{"compound": "HgZnS2", "space_group": "Pmc21", "system": "(100) surface, ending in HgS over ZnS, from the bulk band edges", "method": "DFT-r2SCAN", "CBM depth below vacuum [eV]": 4.81}
{"compound": "Ca4P2Te (110)", "space_group": "#122", "system": "outermost layer a half-occupied layer of Te, subsurface Ca, from the bulk band edges", "method": "DFT-HSE06", "CBM depth below vacuum [eV]": 1.94}
{"compound": "SiNF (010)", "space_group": "#31", "system": "outermost layer F, subsurface Si, from the bulk band edges", "method": "r²SCAN+rVV10", "CBM depth below vacuum [eV]": 2.57}
{"compound": "wurtzite GaSb (10-10)", "system": "outermost layer GaSb, subsurface GaSb, from the bulk band edges", "method": "DFT-HSE06", "CBM depth below vacuum [eV]": 3.93, "experiment": "GaSb (cubic, F-43m): electron affinity = 4.06 eV (300 K)"}
{"compound": "Ba3Fe2O5Te", "space_group": "P4/mmm", "system": "(001) surface, ending in half a plane of Te over Ba, from the bulk band edges", "method": "DFT-HSE06", "CBM depth below vacuum [eV]": 4.51}
{"compound": "YCd4O(BO3)3 (010)", "space_group": "#8", "system": "outermost layer O, subsurface B, from the bulk band edges", "method": "DFT-r2SCAN", "CBM depth below vacuum [eV]": 5.87}
{"compound": "La2Zn2O5 (010)", "space_group": "#62", "system": "outermost layer a half-occupied layer of O, subsurface La, from the bulk band edges", "method": "DFT-r2SCAN", "CBM depth below vacuum [eV]": 2.09}
{"compound": "ordered CuGaSe1.5S0.5 (11-1)", "space_group": "#5", "system": "outermost layer CuGaSeS, subsurface Cu, from the bulk band edges", "method": "DFT-HSE06", "CBM depth below vacuum [eV]": 4.16}
{"compound": "Lu2Ti2O7 (111)", "space_group": "#12", "system": "outermost layer O, subsurface O and Lu, from the bulk band edges", "method": "DFT-r2SCAN", "CBM depth below vacuum [eV]": 2.45}
{"compound": "Ba(PF6)F", "space_group": "P-1", "system": "(010) surface, ending in F over F and Ba, from the bulk band edges", "method": "DFT-HSE06", "CBM depth below vacuum [eV]": 0.59}
{"compound": "CaYCuSe3 (011)", "space_group": "#63", "system": "outermost layer Cu, subsurface Se, from the bulk band edges", "method": "DFT-r2SCAN", "CBM depth below vacuum [eV]": 4.40}
{"compound": "titanite-type CaGe2O5 (100)", "space_group": "#15", "system": "outermost layer O, subsurface O and CaGe2O, from the bulk band edges", "method": "DFT-HSE06", "CBM depth below vacuum [eV]": 3.40}
{"compound": "ordered AgGaTe1.5S0.5 (001)", "space_group": "#5", "system": "outermost layer Ag, subsurface Te, from the bulk band edges", "method": "DFT-HSE06", "CBM depth below vacuum [eV]": 3.97}
{"compound": "AgGaTeSe (110)", "space_group": "#24", "system": "outermost layer AgGaTe2, subsurface Se, from the bulk band edges", "method": "r²SCAN+rVV10", "CBM depth below vacuum [eV]": 4.57}
{"compound": "Sr2ZrTe4 (010)", "space_group": "#55", "system": "outermost layer Sr, subsurface Te, from the bulk band edges", "method": "DFT-HSE06", "CBM depth below vacuum [eV]": 4.04}
{"compound": "Sr6Rh5O15", "space_group": "R32", "system": "(21-31) surface, ending in Sr over SrO, half a plane of O, O, Rh, O (out of SrO), O, RhO (out of RhO2) and SrO, from the bulk band edges", "method": "DFT-r2SCAN", "CBM depth below vacuum [eV]": 2.71}
{"compound": "RbVBr3 (10-10)", "space_group": "#185", "system": "outermost layer a half-occupied layer of Br, subsurface RbVBr, from the bulk band edges", "method": "r²SCAN+U+rVV10", "CBM depth below vacuum [eV]": 2.59}
{"compound": "Ag2VO(P2O7)", "space_group": "#14", "system": "(010) surface, outermost layer O, subsurface Ag, from the bulk band edges", "method": "r²SCAN+U", "CBM depth below vacuum [eV]": 4.20}
{"compound": "BaZrO3 (001)", "space_group": "#140", "system": "outermost layer ZrO2, subsurface BaO, from the bulk band edges", "method": "DFT-HSE06", "CBM depth below vacuum [eV]": 1.60}
{"compound": "beta-SnS (010)", "system": "outermost layer Sn, subsurface S, from the bulk band edges", "method": "r²SCAN+rVV10", "CBM depth below vacuum [eV]": 3.91, "experiment": "SnS (Pnma): electron affinity = 3.65 eV (single crystal, 300 K, XPS and IPES)"}
{"compound": "Na2Mn(SO4)2", "space_group": "C2/c", "system": "(11-1) surface, ending in Na over O, O and SO2, from the bulk band edges", "method": "r²SCAN+U", "CBM depth below vacuum [eV]": 0.82}
{"compound": "Mg2CdZn2Te5", "space_group": "I-4m2", "system": "(1110) surface, ending in Mg2CdZn2Te5 over Mg2CdZn2Te5, from the bulk band edges", "method": "r²SCAN+rVV10", "CBM depth below vacuum [eV]": 3.70}
{"compound": "cubic perovskite RbNiF3 (100)", "system": "outermost layer RbF, subsurface NiF2, from the bulk band edges", "method": "DFT-HSE06", "CBM depth below vacuum [eV]": 0.15}
{"compound": "RbCdZrF7 (110)", "space_group": "#63", "system": "outermost layer a half-occupied layer of Rb, subsurface F, from the bulk band edges", "method": "DFT-HSE06", "CBM depth below vacuum [eV]": 2.05}
{"compound": "BeSnSb2 (101)", "space_group": "#122", "system": "outermost layer a half-occupied layer of Sb, subsurface Be, from the bulk band edges", "method": "r²SCAN+rVV10", "CBM depth below vacuum [eV]": 4.13}
{"compound": "K2MoO3S (100)", "space_group": "#12", "system": "outermost layer K, subsurface O, from the bulk band edges", "method": "DFT-r2SCAN", "CBM depth below vacuum [eV]": 0.99}
{"compound": "LiZn(SO4)F (100)", "space_group": "#62", "system": "outermost layer O, subsurface ZnSO2, from the bulk band edges", "method": "DFT-r2SCAN", "CBM depth below vacuum [eV]": 3.16}
{"compound": "La5Gd3O12 (01-1)", "space_group": "#1", "system": "outermost layer O, subsurface LaO2, from the bulk band edges", "method": "DFT-r2SCAN", "CBM depth below vacuum [eV]": 0.51}
{"compound": "Li3AlH6", "space_group": "R-3", "system": "(21-34) surface, ending in Li2H3 over Li2Al2H6, from the bulk band edges", "method": "DFT-HSE06", "CBM depth below vacuum [eV]": 1.02}
{"compound": "Sc7V9O24 (010)", "space_group": "#1", "system": "outermost layer Sc, subsurface V2O5, from the bulk band edges", "method": "DFT-HSE06", "CBM depth below vacuum [eV]": 1.98}
{"compound": "SrCu3O4", "space_group": "Cmmm", "system": "(001) surface, ending in half a plane of Sr over Cu3O4, from the bulk band edges", "method": "DFT-HSE06", "CBM depth below vacuum [eV]": 0.13}
{"compound": "LiSr2Al(CN2)4 (110)", "space_group": "#15", "system": "outermost layer N, subsurface LiSrC, from the bulk band edges", "method": "DFT-r2SCAN", "CBM depth below vacuum [eV]": 1.10}